PBE+D3(BJ) gives tetragonal In2GaSb3 (space group #119) a bulk modulus B0 of 44 GPa.
MACE-MPA-0 (machine-learned potential) predicts that Nb3TiC3Si (space group P3m1) has a bulk modulus B0 of 224 GPa.
LDA predicts that anti-K2NiF4-type Ca4Sb2O has a bulk modulus B0 of 57 GPa.
r²SCAN gives cubic SnBi (space group #225) a bulk modulus B0 of 51 GPa.
When unstrained SrO (rock salt, Fm-3m) is measured, the bulk modulus is 86.16 GPa (single crystal, 298 K, isothermal, ultrasonic pulse). rigid-ion Morse (force field) predicts that cubic strontia (space group #225) (lattice parameters set to BaO values) has a bulk modulus B0 of 22 GPa.
SevenNet-l3i5 (machine-learned potential) predicts that rhombohedral MgZn4S5 (space group #160) has a bulk modulus B0 of 67 GPa.
MACE-MPA-0+D3(BJ) (machine-learned potential) gives monoclinic Y2GeSiO7 (space group #8) (lattice parameters set to La2GeSiO7 values) a bulk modulus B0 of 85 GPa.
PET-OMat-S+D3(BJ) (machine-learned potential) gives hexagonal InGaS2 (space group #186) a bulk modulus B0 of 32 GPa.
PET-OMat-S+D3(BJ) (machine-learned potential) predicts that Bi6S2Se3Te4 (space group Cm) has a bulk modulus B0 of 34 GPa.
SevenNet-0 (machine-learned potential) gives InGaNSb (space group Pmm2) (remark: doubtful: it relaxed to a cell whose proportions differ from the given one's by over 8%) a bulk modulus B0 of 34 GPa.
SevenNet-l3i5 (machine-learned potential) predicts that monoclinic W2GeSi3 (space group #6) has a bulk modulus B0 of 220 GPa.
PET-OMat-S (machine-learned potential) predicts that tetragonal Mo5Al3 (space group #140) has a bulk modulus B0 of 185 GPa.
PET-OMat-S (machine-learned potential) gives orthorhombic CoPd2Ni (space group #65) a bulk modulus B0 of 151 GPa.
MACE-MPA-0 (machine-learned potential) predicts that Pb2InNbO6 (space group Amm2) has a bulk modulus B0 of 81 GPa.
Experimentally, ZnTe (F-43m) has a bulk modulus of 50 GPa. SevenNet-0 (machine-learned potential) gives cubic zinc telluride (space group #216) a bulk modulus B0 of 43 GPa.
PET-OMat-S (machine-learned potential) gives rhombohedral NaAg4Sb2 (space group #166) a bulk modulus B0 of 35 GPa.